Computed values

Calculations on YAu₃B₂ in No. 191 with r²SCAN yield a density of 12.52 g/cm³, a mean distance to the nearest neighbour of 2.483 Å, a lattice constant a of 5.731 Å, a lattice constant c of 3.270 Å and a mean distance from the Au site to its 4 nearest neighbours of 2.326 Å.

With rVV10, we obtain for CaAuSb in No. 186 a theoretical band gap of 0.00 eV.

With PET-OMat-S (machine-learned potential), we obtain for Cr₅AlSi₄ in No. 123 a volume of 12.5 Å³ per atom.

Calculations on Sr3V2O8 in R-3m (+3% biaxial strain in the (0001) plane) with LDA (remark: doubtful) yield a hole mass (harmonic mean over directions) of 2.190 m_e.